First-principles data

CsLu3As2Se2 (space group R-3m), gap: HSE06, wavelength: 800, thickness: 500
functional: r2SCAN+rVV10 with independent particles and HSE06's gap, at 800 nm
refractive index n at 800 nm (below the direct band gap): 3.31
refractive-index anisotropy Δn at 800 nm (when below the direct energy gap): 0.265